First-principles data

compound, space group, system, method, remark, result
monoclinic zirconium(IV) oxide, P2₁/c, N_O-Y_Zr complex, HSE06, -, complex binding energy for N_O[+5] + Y_Zr[−1] → (N_O–Y_Zr)[+4] (positive means attraction) 1.10 eV; complex binding energy for N_O[+4] + Y_Zr[−1] → (N_O–Y_Zr)[+3] (positive means attraction) 1.00 eV; complex binding energy for N_O[+2] + Y_Zr[−1] → (N_O–Y_Zr)[+1] (positive means attraction) 0.58 eV; complex binding energy for N_O[−1] + Y_Zr[−1] → (N_O–Y_Zr)[−2] (positive means attraction) -0.34 eV
ferroelectric orthorhombic hafnium(IV) oxide, -, Si_Hf-Ti_Hf complex, PBE0, -, complex binding energy for Si_Hf[+1] + Ti_Hf[0] → (Si_Hf–Ti_Hf)[+1] (positive means attraction) 0.36 eV; complex binding energy for Si_Hf[0] + Ti_Hf[0] → (Si_Hf–Ti_Hf)[0] (positive means attraction) 0.48 eV; complex binding energy for Si_Hf[0] + Ti_Hf[−1] → (Si_Hf–Ti_Hf)[−1] (positive means attraction) 0.30 eV; complex binding energy for Si_Hf[−1] + Ti_Hf[−1] → (Si_Hf–Ti_Hf)[−2] (positive means attraction) 0.12 eV; complex binding energy for Si_Hf[−2] + Ti_Hf[−1] → (Si_Hf–Ti_Hf)[−3] (positive means attraction) -0.03 eV
3C-SiC, F-43m, P on Si's site next to a vacancy of C, r2SCAN, -, complex binding energy for P_Si[+1] + V_C[+2] → (P_Si–V_C)[+3] (positive means attraction) -0.85 eV; complex binding energy for P_Si[+1] + V_C[+1] → (P_Si–V_C)[+2] (positive means attraction) 0.18 eV; complex binding energy for P_Si[+1] + V_C[0] → (P_Si–V_C)[+1] (positive means attraction) 0.92 eV
β-gallium sesquioxide, -, Li_Ga-Liᵢ complex, PBE0, -, complex binding energy for Li_Ga[0] + Liᵢ[+1] → (Li_Ga–Liᵢ)[+1] (positive means attraction) 0.81 eV; complex binding energy for Li_Ga[−1] + Liᵢ[+1] → (Li_Ga–Liᵢ)[0] (positive means attraction) 1.17 eV; complex binding energy for Li_Ga[−2] + Liᵢ[+1] → (Li_Ga–Liᵢ)[−1] (positive means attraction) 1.77 eV
low quartz (silicon(IV) oxide), -, B_Si-Cuᵢ complex, PBE0, the host may rearrange around B_Si–Cu_i(-2); the host may rearrange around Cu_i(-1), complex binding energy for B_Si[−1] + Cuᵢ[−1] → (B_Si–Cuᵢ)[−2] (positive means attraction) 0.03 eV
diamond cubic elemental silicon, -, Al_Si-Bi_Si complex, HSE06, -, complex binding energy for Al_Si[−1] + Bi_Si[+1] → (Al_Si–Bi_Si)[0] (positive means attraction) 0.66 eV
θ-Al2O3, C2/m, N on O's site next to interstitial H, HSE06, -, complex binding energy for E_F at the VBM (positive means attraction) -1.27 eV; complex binding energy for E_F at midgap (positive means attraction) 2.14 eV; complex binding energy for E_F at the CBM (positive means attraction) -0.78 eV; complex binding energy for neutral pair from neutral constituents (positive means attraction) 4.90 eV